Simulation summary

When a Nb-on-Al substitution (Nb_Al) in AlV3 [Pm-3n] (25% Nb) is calculated with PBEsol, the electronic density of states near the Fermi level (within about 0.4 eV) is 1.258 states/eV per atom.
When a neutral In-on-Sr antisite (5-fold site) in Ba2Sr3In5Sn [P-6m2] (33-atom cell) is calculated with HSE06, the electronic density of states near the Fermi level (within about 0.4 eV) is 0.375 states/eV per atom.
When a neutral vacancy on the Sc sublattice (V_Sc) (site 4 of 5) in Al3GaSc12 [P4/mmm] (32-atom cell) is calculated with HSE06, the electronic density of states near the Fermi level (within about 0.4 eV) is 1.011 states/eV per atom.
When IrTbSi3 [I4mm] is calculated with PBEsol, the electronic density of states near the Fermi level (within about 0.4 eV) is 1.444 states/eV per atom, the spin polarisation in the vicinity of the Fermi level is -81.19 % and the largest local magnetic moment (spin contribution) is 5.815 μB.
We ran HSE06+D3(BJ) on a neutral vacancy on the Hf sublattice (V_Hf) (next to 6 Te) in ZrHfSe2Te2 [P3m1] (48-atom cell) (remark: doubtful: the cell, or its vacuum, may be too small for this result) and found that its electronic density of states near the Fermi level (within about 0.4 eV) is 0.169 states/eV per atom.
We ran BEEF-vdW on an As-on-Pd substitution (As_Pd) in β-CuPd (1 in 16) (remark: doubtful) and found that its electronic density of states near the Fermi level (within about 0.4 eV) is 0.621 states/eV per atom.
When NbW3S6Se2 [P3m1] is calculated with HSE06+D3(BJ), the electronic density of states near the Fermi level (within about 0.4 eV) is 0.176 states/eV per atom.
We ran r2SCAN on Fe11Si5 [Pm-3m] and found that its electronic density of states near the Fermi level (within about 0.4 eV) is 0.720 states/eV per atom, its spin polarisation in the vicinity of the Fermi level is -10.95 % and its largest local magnetic moment (spin contribution) is 2.828 μB.
We ran PBEsol on a neutral Zn vacancy in ZnB2CrO6 [R-3] (40-atom cell) and found that its electronic density of states near the Fermi level (within about 0.4 eV) is 0.282 states/eV per atom, its spin polarisation in the vicinity of the Fermi level is 99.95 %, its M_tot per cell is 6 μB and its largest local magnetic moment (spin contribution) is 1.787 μB.
We ran r²SCAN+D3(BJ)-ATM on a neutral As vacancy in Ca2Rh3As [R-3m] (24-atom cell) and found that its electronic density of states near the Fermi level (within about 0.4 eV) is 0.537 states/eV per atom.
When a neutral vacancy on the As sublattice (V_As) in Ir6SrSiAs3 [P-6m2] (33-atom cell) is calculated with PBEsol, the electronic density of states near the Fermi level (within about 0.4 eV) is 0.414 states/eV per atom.
When Re3SnS4Te4 [R3m] is calculated with r²SCAN+D3(BJ)-ATM, the electronic density of states near the Fermi level (within about 0.4 eV) is 0.390 states/eV per atom.